Calculations on Sc2GaN3 in Cmc21 with DFT-r2SCAN yield a density of 4.41 g/cm^3, a signed distance to the hull of all other phases (positive above) of 200 meV atom⁻¹ and an E_coh per atom of 5.68 eV/atom.